At the level of a mean-field microkinetic model on r2SCAN+rVV10//rev-vdW-DF2 (worse than guessing on published processes), thermal ALD of CoSi2 on Si-terminated CoSi2(111) from Co(iPr-amd)2, then SiH4, then H2 (doses: 10 Pa for 2 s then 100 Pa for 10 s then 100 Pa for 10 s, with 5 s purges, iPr-amd: N,N'-diisopropylacetamidinate) (remark: this model missed its lab check; growth from the precursor alone may be false; the precursor already loosens a ligand as it lands; the model has no sink for the precursor's carbon, so any that stays limits growth; the precursor may be bound too weakly, as this method favours another spin; saturation is unsure, as dense layers rebuild the surface; self-limited growth, with solid Si3N4 favoured; not yet steady) shows a net growth per cycle (GPC) of Co at 400 °C of 1.6 atoms/nm² and a net growth per cycle (GPC) of Si at 400 °C of 3.2 atoms/nm².